Computed values

* Zr3SOSe3Te in Cm: HSE06+D3(BJ) (remark: doubtful: it includes the strain energy of another functional's geometry) E$_{mix}$ (ref. Zr$_3$S$_2$Se$_3$Te and Zr$_3$O$_2$Se$_3$Te, both Cm) -0.985 meV/atom